Calculated properties

crystal	space group	system	expt.	method	result
CdSiAsP	I2₁2₁2₁	-	-	DFT-r2SCAN	ρ_calc 4.55 g cm⁻³; energy above the lowest-energy combination of other phases 6 meV per atom; E_coh 3.24 eV atom⁻¹
NaCu4Sb2	R-3m	-	-	DFT-r2SCAN	ρ_calc 6.57 g cm⁻³; energy above the lowest-energy combination of other phases 10 meV per atom; E_coh 3.23 eV atom⁻¹; electronic density of states at the Fermi level N(E_F) 0.24 per eV per atom
Ta₈Nb₈C₆F	P3m1	non-spin-polarized	-	DFT-r2SCAN	ρ_calc 11.21 g cm⁻³; E_coh 7.50 eV atom⁻¹; electronic density of states at the Fermi level N(E_F) 0.658 per eV per atom
Rh₂Ge	Pnma	-	density 11.2 g/cm³ (theoretical)	DFT-r2SCAN	ρ_calc 11.08 g cm⁻³; energy above the lowest-energy combination of other phases -38 meV per atom; E_coh 5.39 eV atom⁻¹; electronic density of states at the Fermi level N(E_F) 0.79 per eV per atom
DyRhZn	Pnma	-	-	DFT-r2SCAN	ρ_calc 9.89 g cm⁻³; energy above the lowest-energy combination of other phases -23 meV per atom; electronic density of states at the Fermi level N(E_F) 0.44 per eV per atom
Ba₃SnO₄	Pnma	-	-	DFT-r2SCAN	ρ_calc 5.78 g cm⁻³; energy above the lowest-energy combination of other phases 64 meV per atom; E_coh 5.05 eV atom⁻¹
MgZn4S5	I-4	-	-	DFT-r2SCAN	ρ_calc 3.67 g cm⁻³; energy above the lowest-energy combination of other phases 13 meV per atom; E_coh 3.34 eV atom⁻¹
BaRuGa₃	Pm-3m	-	-	DFT-r2SCAN	ρ_calc 6.58 g cm⁻³; energy above the lowest-energy combination of other phases -52 meV per atom; E_coh 3.90 eV atom⁻¹; electronic density of states at the Fermi level N(E_F) 0.56 per eV per atom